Calculated properties

TiNbCu [P4/nmm] / optPBE-vdW / formation energy: -0.1 eV per atom
Ga₃TiV₂ [Cmmm] / GGA-PBEsol / formation energy: -0.3 eV per atom
SrLaYAg [P4mm] / WC (remark: doubtful: it includes the strain energy of another functional's geometry) / formation energy: -0.1 eV per atom
Al₄AsBi₃ [Pmm2] / GGA-PBEsol / formation energy: 0.0 eV per atom
Al₂GeMgN₄ [I-42m] / vdW-DF-cx / formation energy: -1.2 eV per atom
NbPt₂S₂Se₄ [P3m1] / vdW-DF2 (remark: doubtful: it includes the strain energy of another functional's geometry) / formation energy: -0.4 eV per atom
ordered TiRhAs₀.₅P₀.₅ [P-4m2] / r²SCAN / formation energy: -1.1 eV per atom
SnTe₂Zn [R3m] / r²SCAN+rVV10 / formation energy: -0.3 eV per atom